compound; space group; system; method; remark; result
reaction MoO2(g) → MoO(g) + O(g); -; -; ωB97M-V//ωB97X-D3(BJ); not checked against measurements; bond cleavage energy at 0 K 6.25 eV
rammelsbergite (nickel diarsenide); -; r2SCAN-optimized geometry with lattice parameters c < a < b; PBEsol + Boltzmann transport with a constant mean free path; not checked against measurements; "three-axis-averaged transverse orbital Δρ/ρ(0) at Bℓ = 100 T nm (ℓ the mean free path) 0.98 %; three-axis-averaged transverse orbital Δρ/ρ(0) at Bℓ = 1000 T nm (ℓ the mean free path) 35 %; orbital contribution to the longitudinal magnetoresistance at Bλ = 100 T nm, averaged over x, y and z 0.52 %; orbital contribution to the longitudinal magnetoresistance at Bλ = 1000 T nm, averaged over x, y and z 16 %"
CH2C adsorbed on the Si-terminated HfSi(210) surface (b < c < a); -; -; rev-vdW-DF2; -; "Bader net charge Q_ads -1.42 e; work function change upon adsorption at one adsorbate per 1.07 nm² -0.03 eV; harmonic ν_max of the adsorbate 3046 cm^-1"
periclase (magnesium oxide); -; Ba atom occupying a Mg lattice site, atoms exchanged with reservoirs of the pure elements; HSE06; not checked against measurements; "formation energy (E_F = E_g/2) 5.78 eV; favoured charge state with the Fermi energy at the middle of the band gap 0.00 e; formation energy at the VBM for charge state +1 5.22 eV; formation energy at the VBM for charge state 0 5.78 eV"
the reaction SiI2CH2CHCH2* → SiICH2CHCH2* + I* on Si-terminated PtSi(011) (axes b < a < c); -; -; rev-vdW-DF2; this method missed its lab check; E_TS − E_IS, with the adsorbed reactant as initial state 0.19 eV
reaction SiClOCH(CH2N(CH3)2)(CH3)* → SiOCH(CH2N(CH3)2)(CH3)* + Cl* on Ni/Si-terminated NiSi(010) (axes b < a < c); -; -; RPBE//rev-vdW-DF2; the surface itself rearranges; E_TS − E_IS, with the adsorbed reactant as initial state 0.40 eV
superlattice of alternating rutile TiO2 and ZrO2 layers in the (101) orientation; -; P21/c, 2:1 cation planes per period, zero-stress geometry, ideal rutile frame, monodomain, fixed strain, 0 K; PBEsol; "the same calculation in r2SCAN+rVV10 missed its lab check; the rutile cell can't hold a distortion that may lower it; undoped rutile TiO2 comes out much too soft"; "average static dielectric constant 121; static permittivity ε_⊥ perpendicular to the layers 108; static κ along the a axis 72.0; static permittivity in the b direction 172; c-axis static dielectric constant 119"
HCl on the clean Ti-terminated TiN(111) surface; -; intact molecule, surface coverage 1.08 nm^-2; RPBE; "the slab's magnetism is unchecked; at best metastable, as a reacted form is lower in r2SCAN+rVV10"; shortest Cl-Ti bond length between adsorbate and surface 2.81 Å
CaTiO3 (perovskite, 8 f.u. cell, 1 Nb in place of Ti, 1 N in place of O); -; lowest-energy config. found, stress = 0, SG P1, pseudocubic a ≤ b ≤ c; LDA; not checked against measurements; "lattice parameter along the a axis 3.770 Å; lattice parameter b 3.783 Å; c lattice parameter 3.802 Å; unit-cell volume per formula unit (V/Z) 54.21 Å^3; ⟨B–X–B⟩ angle (B = octahedral cation, X = bridging anion) 152.4 °; maximum lattice angle deviation from 90° 1.3 °"
monoclinic HfO2; P21/c; C on O's site next to interstitial H, on the O site with 3 Hf neighbours at a mean 2.08 Å, net spin 0 μB at charge +3 and 1 μB at charge +2, in a metastable form at charge +2; HISS; "it has rearranged away from the named sites; one charge is never the lowest (negative U); such values missed their lab check"; "vertical optical emission energy, conduction band to defect, charge +3 before capture 0.20 eV; vertical excitation energy from the defect level to the CBM, initial charge state +2 2.62 eV"
S at the Σ75 (3 -4 0)/(2 -11 10) 52.2° asymmetric GB in CsCl-type NiAl; -; energetically lowest configuration sampled, 3.25 solute atoms per square nanometre; PBEsol + Landauer transport; "the same calculation in r2SCAN missed its lab check on pure metals' clean boundaries; the solute changed the boundary's structure; may not be converged"; "segregation-induced change in GB specific resistance 0.247 fΩ m²; area-normalized resistance 0.935 fΩ m²; average electron reflection coefficient, incident from the (3 -4 0) grain 49.0 %; average electron reflection coefficient, incident from the (2 -11 10) grain 49.4 %; G/A (Landauer) 0.5256 ×10¹⁵ S/m²"
fluorinated w-ZnO(0001) (5.6 bridging F nm⁻²) after O → 2 F substitution at 1.8 O sites nm⁻²; -; lateral cell area of 1.08 nm²; r2SCAN+rVV10; "a rebuilt layer, which a real surface needn't reach; the polar slab has an unscreened field"; "initial mean Bader charge of surface Zn later bonded to 1 added F 1.33 e; mean atoms-in-molecules (AIM) Bader charge after the modification for surface Zn having 1 added F in its coordination shell 1.38 e; average length of intact back bonds to F and O before modification, for surface Zn that bonds to 1 added F 2.020 Å; mean interatomic distance along the retained back-bonds between surface Zn bound to 1 newly introduced F and its F and O neighbours, following modification 2.022 Å"